- Ca3NbN3 (#63): PET-OMat-S (machine-learned potential) bulk modulus 78 GPa
- ordered Zr0.5Hf0.5Zn2 (#216), using the ZrTiZn4 cell parameters: r2SCAN+rVV10 density of states within about 0.2 eV of the Fermi level 1.129 states/eV per atom